Simulation summary

Formula; Symmetry; System; experiment; Method; Remark; Result
Cu2ZnSnSe4; I-42m; +1% biaxial strain in the (100) plane; -; r²SCAN; -; "total energy per atom referenced to zero strain 0.988 meV atom⁻¹; average in-plane normal stress (+ tensile, − compressive) 0.691 GPa"
TlInS3; R3m, #160; +2% (0001) biaxial strain; -; MACE-MPA-0+D3(BJ) (machine-learned potential); -; V/N 22.7 Å3/atom
In8P5Sb3; Pm; -; -; PET-MAD-S 1.6 (machine-learned potential); -; lowest optical-branch frequency at the BZ center (negative for an imaginary mode) 34.79 1/cm
ZnNi2O4; Fd-3m; spins ferromagnetic; -; revPBE; -; magnetic moment per atom 0.29 μ_B/atom
Na2La2Si3O10; I4/mmm, #139; -1.6% (001) biaxial strain; -; B3LYP; -; calculated minimum direct energy gap 5.566 eV
SrPdGa3; Cmcm, #63; -; -; r²SCAN; -; density of electronic states g(E) within roughly 0.2 eV on either side of the Fermi level 0.279 states/eV per atom
SiC; P3m1, #156; -; -; vdW-DF-cx; -; density of electronic states g(E) within roughly 0.2 eV on either side of the Fermi level 0.168 states/eV per atom
In4PSb3; P3m1, #156; -; -; SCAN; -; density of electronic states g(E) within roughly 0.2 eV on either side of the Fermi level 0.043 states/eV per atom
Cd5SeTe4; I-4, #82; -; -; PET-OMat-S+D3(BJ) (machine-learned potential); without LO-TO splitting; highest-frequency Γ mode without LO–TO splitting 175 1/cm
CdZnO2; P3m1, #156; -1% (0001) biaxial strain; -; GGA-PBE; -; "total energy per atom referenced to zero strain 1.362 meV atom⁻¹; average in-plane normal stress (+ tensile, − compressive) -1.421 GPa"
K2SeBr6; Fm-3m, #225; uniaxially strained by -0.5% along [110]; -; GGA-PBEsol; -; calculated band-gap energy 1.52 eV
InGaSe3; P63/mmc; -; -; mBJ; doubtful: the gap is so narrow that the bands may be crossed or inverted; calculated minimum direct energy gap 0.367 eV
Li4CuFeO4; P2/m; -; -; GGA-PBE; doubtful; maximum local spin moment 2.071 Bohr magnetons
SnGeSi4N8; Pm, #6; -; -; PET-OMAD-S (machine-learned potential); -; lowest optical-branch frequency at the BZ center (negative for an imaginary mode) 103.1 1/cm
BaCaSb4; Pm, #6; under biaxial strain of -3% in the (100) plane, other dimensions fixed; -; GGA-PBEsol; doubtful: the k-mesh, or the interpolation on it, may be too coarse; density of electronic states g(E) within roughly 0.2 eV on either side of the Fermi level 0.287 states/eV per atom
galena (PbS); -; -; band gap = 0.41 eV (direct); HSE03; -; calculated band-gap energy 0.60 eV
Pd4FePt3; I4/mmm; -; -; EAM (force field); -; C44 95.99 GPa
Sc5In2N7; C2/m, #12; C2/m-type order, 33% pairs of dissimilar atoms; -; RPBE; -; calculated minimum direct energy gap 1.018 eV
ScB3N4; Pmm2, #25; -; -; MACE-MPA-0 (machine-learned potential); doubtful: it includes the strain energy of another functional's geometry; ΔH_f -0.60 eV atom⁻¹
MoSe2; -; sheet, +2.4% uniaxial strain in its plane, at right angles to a shortest lattice vector, other dimensions held; -; GGA-PBE; -; CBM depth below vacuum 4.03 eV
Cd2WMoO8; P2, #3; uniaxially strained by -2.4% along [001]; -; GGA-PBEsol; -; "lattice parameter a 5.072 Å; unit cell dimension b 5.937 Å; lattice parameter c 4.922 Å; mass per unit volume 7.088 g/cm³; ⟨d_NN⟩ 1.893 Å; shortest bond length from Mo to its first coordination sphere 1.773 Å"
VPtTe4; P2/m, #10; +3% (100) biaxial strain; -; DFT-LDA; -; "density of electronic states g(E) within roughly 0.2 eV on either side of the Fermi level 0.755 states/eV per atom; spin polarization near the Fermi level 52.48 %; maximum local spin moment 1.530 Bohr magnetons"
TaNb3Se6; Pm, #6; under biaxial strain of +2% in the (001) plane, other dimensions fixed; -; PET-OMat-S (machine-learned potential); -; "total energy per atom referenced to zero strain 6.754 meV atom⁻¹; average in-plane normal stress (+ tensile, − compressive) 2.391 GPa"
Fe7W; Im-3m, #229; -; -; DFT-LDA; -; magnetic moment per atom 1.67 μ_B/atom
CdHgSSe; R3m; -1% biaxial strain in the (0001) plane; -; GGA-PBEsol; -; V/N 26.6 Å3/atom
MoRuSiGe; Pmm2, #25; -; -; PET-OMat-S (machine-learned potential); -; lowest optical-branch frequency at the BZ center (negative for an imaginary mode) 50.02 1/cm
CsCl-type LaMg; -; -; -; r²SCAN; -; "density of electronic states g(E) within roughly 0.2 eV on either side of the Fermi level 1.016 states/eV per atom; average Fermi velocity 3.471 10⁵ m/s"
PtS2; -; two-dimensional (2D) nanosheet, strained +4.8% along both in-plane axes; -; DFT-LDA; -; "total energy per atom referenced to zero strain 56.37 meV atom⁻¹; avg. in-plane σ_2D (tension > 0) 4.876 N/m"
WMoS2Se2; P3m1, #156; +4.5% (0001) biaxial strain; -; rev-vdW-DF2; without LO-TO splitting; highest-frequency Γ mode without LO–TO splitting 412 1/cm
In8Se7S; P3m1; +2.25% shear strain between [11-20] and [0001]; -; MACE-MPA-0+D3(BJ) (machine-learned potential); -; "total energy per atom referenced to zero strain 0.443 meV atom⁻¹; shear stress 0.211 GPa"
Nb5Mn5Si6; P31m, #157; at 6 gigapascals; -; GGA-PBE; -; ΔV/V -3.533 %
GaSbTe3; -; two-dimensional (2D) nanosheet; -; GGA-PBEsol; doubtful; vacuum work function 4.72 eV